Calculated properties

1. Ca3FeN3 [Cmcm], (001) surface, 5.0 Å film: PBEsol+SOC workfunction 2.74 eV
2. AgTiZr, (101) slab, approx. thickness 10 Å, Au instead of the outermost Ag: BEEF-vdW workfunction 4.17 eV
3. GaFeSc4, (010) slab, ca. 12 Å thick, in the ordered crystal's own setting, outermost Sc sites occupied by Ti: HSE06 workfunction 3.68 eV
4. RuK2Cl4Br2(101) surface [I4/mmm], thickness t = 11.4 Å: LDA workfunction 5.91 eV
5. InPd2Mn(110) surface [Fm-3m], thickness t = 6.7 Å: AM05 workfunction 4.22 eV
6. IrBaGe(001) surface [P2_13], thickness t = 10.1 Å: HSE06 workfunction 2.70 eV
7. In3Ni7(010) surface [C2/m], thickness t = 5.7 Å: HSE06 workfunction 4.31 eV
8. CuAuYSi2, (100) slab, approx. thickness 10 Å, Ag instead of the outermost Au: r2SCAN workfunction 4.21 eV